Relaxed structures from a DFT study of O on P's site at the P core of the 90° Shockley partial in InP (F-43m)

They can include metastable forms and reference structures, such as a clean host or a free molecule. Learned potentials proposed many of the starting structures, and made any amorphous part.

The defect in the dipole's cell (In288OP287, charge -1), relaxed in r2SCAN:
576
Lattice="20.4103 -20.5032 0.021 22.9027 20.5032 -0.0398 0 0 16.707" pbc="T T T"
P 21.217 -17.525 0.03
In 23.614 -16.665 0.023
P 16.28 -14.092 0.029
P 23.508 -14.105 0.01
In 18.698 -13.239 0.021
P 11.418 -10.678 0.031
P 18.673 -10.676 0.011
In 13.841 -9.804 0.008
In 8.949 -6.375 0.026
P 8.849 -3.819 0.026
In 3.955 -2.986 0.024
P 39.598 -0.433 0.034
In 1.097 0.421 0.031
In 8.186 0.401 0.044
P 36.882 2.962 0.031
In 39.295 3.849 0.006
P 31.899 6.327 0.03
P 24.606 6.415 -0.016
P 17.44 6.455 -0.007
In 34.316 7.238 0.008
In 19.832 7.292 -0.016
In 27.032 7.251 -0.007
P 19.835 9.844 -0.002
P 27.056 9.814 -0.005
In 15.025 10.669 0.02
In 22.233 10.698 -0.011
In 29.479 10.663 0.014
P 29.44 13.23 -0.004
P 22.172 13.255 -0.005
In 17.347 14.094 0.024
In 24.579 14.101 -0.01
P 24.444 16.658 -0.015
In 19.579 17.524 0.018
P 37.616 -3.855 0.081
In 33.023 -2.897 0.099
O 33.13 -0.762 0.099
P 3.525 -0.447 0.084
In 37.14 0.399 0.1
In 31.892 3.742 0.082
P 14.968 13.223 0.076
In 14.552 0.595 0.191
In 12.062 0.593 1.461
P 12.753 -3.723 1.932
In 12.67 -6.302 2.036
P 30.371 -0.546 1.968
P 22.987 -0.426 2.042
In 25.447 0.429 1.971
P 11.431 3.038 2.011
P 25.731 2.983 2.041
In 28.195 3.796 2.043
In 6.757 3.892 2.038
In 13.791 3.946 2.039
In 9.069 7.284 2.022
P 17.625 -17.502 2.128
In 20.033 -16.649 2.12
P 19.915 -14.093 2.106
P 27.086 -14.063 2.066
In 15.042 -13.257 2.119
In 22.321 -13.242 2.097
P 15.041 -10.678 2.104
P 22.286 -10.683 2.088
P 29.451 -10.677 2.063
In 31.859 -9.877 2.07
In 10.216 -9.777 2.126
In 17.467 -9.818 2.102
In 24.686 -9.821 2.082
P 17.519 -7.251 2.1
P 24.724 -7.265 2.074
P 31.829 -7.339 2.064
P 10.23 -7.187 2.112
In 19.946 -6.398 2.088
In 27.126 -6.418 2.067
P 27.25 -3.863 2.05
P 5.217 -3.825 2.122
P 20.107 -3.837 2.087
In 22.536 -2.963 2.064
In 29.653 -3.023 2.053
In 15.282 -2.927 2.055
P 15.915 -0.44 2.111
P 35.79 -0.438 2.147
In 33.012 0.147 2.058
In 4.778 0.425 2.148
In 18.288 0.43 2.095
In 40.831 0.446 2.085
P 33.146 2.763 2.13
P 4.394 2.973 2.086
P 18.512 2.989 2.07
In 35.586 3.743 2.111
In 20.906 3.859 2.067
P 35.525 6.335 2.091
P 21.006 6.417 2.073
P 28.258 6.369 2.069
P 13.842 6.48 2.069
In 30.701 7.195 2.134
In 16.241 7.284 2.078
In 23.409 7.28 2.072
P 16.234 9.833 2.095
P 23.435 9.84 2.079
P 30.714 9.787 2.1
In 18.625 10.684 2.083
In 25.848 10.691 2.081
P 18.566 13.236 2.093
P 25.807 13.254 2.081
In 20.954 14.098 2.084
In 28.226 14.116 2.086
P 20.816 16.652 2.082
In 23.207 17.511 2.071
P 22.83 20.058 2.073
In 34.161 -6.369 2.158
In 7.641 -2.921 2.152
In 36.406 -2.934 2.155
P 34.039 -3.798 2.264
P 7.234 -0.382 2.261
P 12.323 -0.421 3.855
In 29.023 0.375 3.943
P 30.644 -4.07 4.138
P 23.705 -3.84 4.147
In 26.117 -2.977 4.129
In 11.643 -2.886 4.091
P 26.576 -0.445 4.075
In 37.182 0.446 4.096
P 29.402 2.913 4.14
P 14.928 2.975 4.111
P 22.098 2.992 4.147
P 7.878 3.101 4.148
In 17.315 3.841 4.149
In 10.27 3.936 4.11
In 24.521 3.852 4.129
P 10.26 6.48 4.112
In 27.047 7.265 4.15
P 21.228 -17.521 4.208
In 23.628 -16.665 4.199
P 16.293 -14.085 4.202
P 23.508 -14.11 4.186
In 25.903 -13.255 4.172
In 18.709 -13.236 4.194
P 11.42 -10.692 4.207
P 18.683 -10.676 4.184
P 25.854 -10.703 4.168
In 28.251 -9.874 4.156
In 13.831 -9.772 4.184
In 21.096 -9.824 4.177
P 21.146 -7.265 4.169
P 28.245 -7.335 4.158
P 13.859 -7.185 4.158
In 30.654 -6.583 4.169
In 16.309 -6.363 4.184
In 23.552 -6.396 4.159
In 9.027 -6.245 4.202
P 37.66 -3.862 4.182
P 16.434 -3.799 4.186
P 9.063 -3.637 4.209
In 3.93 -2.997 4.201
In 18.903 -2.959 4.167
P 3.532 -0.453 4.192
P 19.377 -0.428 4.22
P 39.636 -0.419 4.155
In 1.125 0.429 4.18
In 14.721 0.401 4.187
In 21.813 0.438 4.152
P 36.883 2.997 4.199
In 39.302 3.859 4.174
P 31.916 6.233 4.208
P 17.407 6.402 4.162
P 24.622 6.417 4.15
In 34.309 7.219 4.18
In 12.655 7.298 4.155
In 19.803 7.261 4.159
P 12.637 9.838 4.154
P 19.82 9.818 4.166
P 27.082 9.838 4.162
In 15.028 10.682 4.169
In 22.218 10.681 4.167
In 29.509 10.712 4.174
P 14.979 13.233 4.184
P 22.163 13.239 4.169
P 29.508 13.298 4.167
In 17.363 14.09 4.173
In 24.568 14.09 4.167
P 24.426 16.646 4.162
In 19.612 17.537 4.16
In 31.925 3.597 4.256
In 8.356 0.581 4.391
In 32.906 -3.05 4.467
P 32.304 -0.594 5.082
In 10.845 0.583 5.654
P 30.24 -0.646 5.936
P 29.448 -10.686 6.248
In 27.109 -6.448 6.246
P 27.196 -3.897 6.235
P 20.111 -3.842 6.242
In 29.591 -3.12 6.208
In 22.538 -2.97 6.231
P 36.199 -0.48 6.232
P 22.993 -0.435 6.226
In 25.418 0.447 6.172
In 40.856 0.442 6.231
P 11.436 3.033 6.173
P 18.489 2.986 6.241
P 25.715 2.997 6.22
In 20.897 3.846 6.23
In 28.165 3.83 6.199
In 13.825 3.859 6.214
P 13.836 6.416 6.223
P 21 6.408 6.244
P 28.249 6.394 6.24
In 9.067 7.271 6.214
In 16.224 7.271 6.244
In 23.408 7.266 6.238
In 25.845 10.674 6.249
P 18.568 13.22 6.25
In 28.214 14.092 6.25
P 20.818 16.654 6.248
P 22.874 20.071 6.245
P 17.612 -17.509 6.308
In 20.025 -16.658 6.298
P 19.909 -14.1 6.286
P 27.082 -14.072 6.274
In 22.316 -13.25 6.276
In 15.074 -13.221 6.288
P 15.054 -10.653 6.269
P 22.279 -10.691 6.268
In 31.851 -9.876 6.272
In 10.216 -9.777 6.289
In 17.48 -9.811 6.27
In 24.678 -9.829 6.253
P 17.53 -7.251 6.257
P 24.706 -7.276 6.252
P 31.845 -7.339 6.275
P 10.228 -7.188 6.288
In 34.233 -6.512 6.335
In 19.954 -6.398 6.254
In 12.667 -6.302 6.27
P 5.195 -3.856 6.279
P 12.74 -3.717 6.273
In 36.518 -3.026 6.291
In 7.606 -2.929 6.275
In 15.248 -2.91 6.296
P 6.987 -0.44 6.325
In 4.616 0.416 6.318
In 18.131 0.438 6.293
P 4.381 2.976 6.274
In 35.656 3.839 6.307
In 6.756 3.88 6.264
P 35.563 6.403 6.276
In 30.696 7.207 6.261
P 16.223 9.825 6.253
P 23.43 9.827 6.251
P 30.711 9.796 6.259
In 18.621 10.668 6.251
P 25.796 13.235 6.253
In 20.955 14.098 6.255
In 23.21 17.517 6.252
P 34.2 -3.978 6.426
P 15.669 -0.373 6.41
P 33.252 2.896 6.417
In 33.87 0.402 6.807
P 10.572 -0.44 8.034
In 29.13 0.42 8.118
P 26.64 -0.435 8.223
In 25.895 -13.207 8.347
P 25.87 -10.658 8.344
In 28.275 -9.826 8.334
P 21.132 -7.262 8.349
P 28.3 -7.272 8.335
P 13.892 -7.23 8.334
In 16.332 -6.393 8.35
In 23.542 -6.398 8.339
P 30.785 -3.879 8.328
P 16.485 -3.839 8.34
P 23.689 -3.838 8.327
In 18.931 -2.979 8.335
In 26.097 -2.96 8.308
In 11.266 -2.908 8.266
P 19.382 -0.446 8.326
In 21.792 0.444 8.293
In 37.368 0.401 8.282
P 7.934 2.973 8.33
P 22.084 2.994 8.321
P 29.403 2.963 8.28
P 15.008 3.108 8.326
In 10.295 3.885 8.274
In 17.38 3.914 8.332
In 24.507 3.857 8.308
P 10.254 6.432 8.294
P 24.608 6.415 8.33
P 17.436 6.461 8.336
In 12.655 7.242 8.313
In 19.831 7.292 8.335
In 27.034 7.251 8.332
P 12.646 9.782 8.32
P 19.829 9.845 8.345
P 27.055 9.814 8.343
In 22.23 10.694 8.341
P 29.439 13.224 8.345
P 22.169 13.252 8.347
In 24.577 14.097 8.344
P 24.444 16.654 8.341
P 21.22 -17.525 8.39
In 23.616 -16.663 8.381
P 16.282 -14.089 8.383
P 23.512 -14.103 8.366
In 18.701 -13.238 8.375
P 11.417 -10.671 8.387
P 18.674 -10.676 8.365
In 13.841 -9.801 8.363
In 21.088 -9.823 8.355
In 8.946 -6.375 8.379
In 30.701 -6.44 8.351
P 37.689 -3.926 8.371
P 8.846 -3.819 8.38
In 3.955 -2.991 8.38
P 3.536 -0.451 8.448
P 39.759 -0.451 8.352
In 1.115 0.423 8.407
In 8.18 0.397 8.399
P 36.887 2.938 8.389
In 31.882 3.767 8.422
In 39.296 3.854 8.365
P 31.892 6.347 8.378
In 34.312 7.246 8.361
In 15.039 10.625 8.361
In 29.481 10.655 8.352
P 15.001 13.168 8.406
In 17.383 14.032 8.351
In 19.634 17.496 8.353
In 14.555 0.594 8.544
In 33.191 -3.096 8.581
P 33.945 -0.64 9.25
In 12.064 0.59 9.815
P 35.98 -0.63 10.188
P 12.754 -3.721 10.285
P 30.006 -0.505 10.295
In 25.387 0.443 10.306
P 27.08 -14.071 10.42
P 22.28 -10.689 10.442
P 29.442 -10.694 10.417
In 31.854 -9.916 10.422
In 24.68 -9.827 10.435
P 31.837 -7.383 10.419
P 24.711 -7.272 10.425
In 19.937 -6.404 10.438
In 27.111 -6.428 10.415
In 12.67 -6.3 10.39
P 27.213 -3.871 10.395
P 20.09 -3.842 10.437
In 22.514 -2.966 10.408
In 29.611 -3.049 10.398
In 15.284 -2.925 10.409
P 22.947 -0.427 10.388
In 18.297 0.432 10.446
P 4.391 2.968 10.443
P 11.431 3.033 10.364
P 18.513 2.993 10.42
P 25.716 2.989 10.391
In 28.175 3.812 10.394
In 6.755 3.885 10.392
In 13.792 3.94 10.392
In 20.91 3.858 10.419
P 35.506 6.31 10.441
P 21.005 6.419 10.427
P 28.248 6.381 10.422
P 13.842 6.473 10.422
In 9.063 7.269 10.376
In 16.245 7.271 10.434
In 23.412 7.276 10.425
P 23.431 9.837 10.434
In 18.628 10.669 10.442
In 25.847 10.686 10.435
P 25.802 13.25 10.438
In 20.959 14.087 10.444
In 28.223 14.11 10.438
P 20.825 16.642 10.447
In 23.214 17.506 10.434
P 22.832 20.053 10.446
P 17.622 -17.51 10.488
In 20.032 -16.654 10.479
P 19.91 -14.099 10.462
In 15.026 -13.272 10.47
In 22.316 -13.247 10.452
P 15.033 -10.69 10.458
In 10.215 -9.771 10.48
In 17.459 -9.827 10.454
P 17.511 -7.259 10.453
P 10.229 -7.183 10.466
In 34.22 -6.567 10.543
P 5.213 -3.83 10.48
In 36.51 -3.141 10.475
In 7.638 -2.924 10.508
P 15.922 -0.439 10.464
In 4.774 0.42 10.515
In 40.835 0.443 10.47
In 35.54 3.708 10.458
In 30.686 7.217 10.477
P 16.237 9.816 10.455
P 30.709 9.803 10.451
P 18.571 13.221 10.456
P 7.23 -0.385 10.62
P 33.026 2.877 10.574
P 34.167 -4.037 10.692
In 32.309 0.411 10.897
P 12.329 -0.421 12.209
In 28.809 0.417 12.343
In 11.646 -2.886 12.445
P 26.428 -0.446 12.45
P 23.502 -14.116 12.54
In 18.689 -13.255 12.548
In 25.897 -13.263 12.526
P 18.669 -10.693 12.538
P 25.844 -10.712 12.521
In 28.241 -9.888 12.509
In 13.83 -9.774 12.538
In 21.083 -9.837 12.53
P 21.129 -7.277 12.521
P 28.229 -7.35 12.505
P 13.858 -7.187 12.512
In 30.642 -6.621 12.507
In 16.308 -6.365 12.538
In 23.533 -6.408 12.51
P 30.61 -4.105 12.464
P 23.666 -3.851 12.495
P 16.433 -3.801 12.541
In 18.901 -2.96 12.524
In 26.068 -2.991 12.474
P 39.528 -0.44 12.482
In 14.728 0.401 12.541
In 21.813 0.436 12.52
In 37.038 0.409 12.472
P 29.353 2.931 12.51
P 14.931 2.974 12.466
P 22.096 2.99 12.504
P 36.835 2.958 12.539
P 7.879 3.096 12.502
In 17.318 3.839 12.505
In 24.519 3.848 12.492
In 39.275 3.828 12.523
In 10.27 3.929 12.464
P 17.408 6.4 12.523
P 24.621 6.413 12.508
P 10.257 6.471 12.466
In 34.308 7.22 12.535
In 12.654 7.282 12.51
In 19.803 7.261 12.518
In 27.045 7.263 12.514
P 12.638 9.819 12.51
P 19.816 9.82 12.534
P 27.081 9.836 12.519
In 22.216 10.68 12.526
In 29.504 10.716 12.531
P 22.158 13.239 12.537
P 29.507 13.301 12.521
In 24.564 14.089 12.527
P 24.42 16.645 12.531
In 19.617 17.525 12.525
P 21.226 -17.527 12.565
In 23.626 -16.67 12.555
P 16.269 -14.113 12.554
P 11.419 -10.691 12.56
In 9.028 -6.244 12.557
P 37.68 -3.897 12.59
P 9.064 -3.637 12.563
In 3.925 -3 12.561
P 3.516 -0.457 12.559
P 19.377 -0.429 12.578
In 1.103 0.421 12.562
P 31.882 6.32 12.593
In 15.041 10.624 12.554
P 15.007 13.162 12.608
In 17.375 14.053 12.552
In 32.904 -3.169 12.733
In 8.36 0.577 12.745
In 31.852 3.731 12.676
P 32.184 -0.694 13.29
In 10.85 0.582 14.008
P 30.158 -0.666 14.225
In 29.537 -3.152 14.523
P 11.437 3.032 14.529
In 20.013 -16.671 14.647
P 19.897 -14.111 14.639
P 27.081 -14.075 14.627
In 22.305 -13.259 14.629
In 15.057 -13.243 14.643
P 15.045 -10.67 14.621
P 22.268 -10.7 14.621
P 29.445 -10.69 14.6
In 31.849 -9.884 14.622
In 10.217 -9.776 14.645
In 17.471 -9.821 14.624
In 24.667 -9.839 14.606
P 17.525 -7.259 14.611
P 24.689 -7.287 14.601
P 31.83 -7.348 14.622
P 10.23 -7.187 14.641
In 27.09 -6.462 14.593
In 19.95 -6.404 14.611
In 12.669 -6.302 14.624
P 5.198 -3.856 14.635
P 27.148 -3.911 14.572
P 20.107 -3.848 14.6
P 12.742 -3.717 14.627
In 22.534 -2.976 14.599
In 7.609 -2.929 14.63
P 36.078 -0.492 14.649
P 22.982 -0.44 14.606
In 25.402 0.446 14.6
In 40.729 0.421 14.607
P 4.383 2.975 14.628
P 18.49 2.984 14.598
P 25.703 2.994 14.593
In 20.898 3.843 14.589
In 28.151 3.822 14.594
In 6.758 3.878 14.617
In 13.826 3.858 14.57
P 13.837 6.415 14.583
P 21.002 6.405 14.601
P 28.242 6.389 14.611
P 35.544 6.367 14.624
In 9.066 7.268 14.567
In 16.228 7.261 14.614
In 23.409 7.264 14.596
P 16.23 9.813 14.645
P 23.432 9.825 14.608
P 30.704 9.82 14.627
In 18.619 10.677 14.624
In 25.846 10.673 14.607
P 18.56 13.233 14.65
P 25.798 13.234 14.608
In 20.947 14.107 14.623
In 28.215 14.092 14.606
P 20.797 16.667 14.631
In 23.192 17.524 14.617
P 22.788 20.071 14.603
P 17.595 -17.52 14.653
In 34.206 -6.493 14.701
In 36.481 -3.031 14.664
In 15.25 -2.91 14.652
P 6.99 -0.44 14.68
In 4.62 0.415 14.671
In 18.135 0.436 14.653
In 35.605 3.793 14.665
In 30.674 7.241 14.657
P 34.148 -3.943 14.776
P 15.671 -0.374 14.766
P 33.2 2.835 14.766
In 33.681 0.287 15.059
P 10.575 -0.44 16.386
P 30.704 -3.903 16.641
In 11.268 -2.908 16.619
P 26.719 -0.446 16.601
In 29.266 0.353 16.568
P 29.422 2.923 16.647
In 10.297 3.891 16.627
P 10.257 6.439 16.648
In 25.892 -13.211 16.7
P 25.864 -10.663 16.696
In 21.088 -9.823 16.71
In 28.267 -9.833 16.685
P 21.135 -7.262 16.704
P 28.278 -7.283 16.682
P 13.893 -7.232 16.687
In 30.674 -6.451 16.692
In 16.333 -6.395 16.704
In 23.546 -6.398 16.696
P 16.488 -3.84 16.696
P 23.703 -3.837 16.687
In 18.935 -2.982 16.696
In 26.117 -2.961 16.678
P 19.382 -0.448 16.689
In 21.792 0.44 16.673
P 7.937 2.977 16.683
P 22.082 2.991 16.682
P 15.008 3.109 16.682
In 17.381 3.91 16.691
In 24.503 3.858 16.68
In 12.657 7.255 16.669
P 12.643 9.797 16.678
